formula; space group; functional; remark; highest phonon wavenumber at q = 0 (without LO–TO splitting) [cm^-1]
Al₂NiRh; Pmma, no. 51; PBEsol; without LO-TO splitting; 360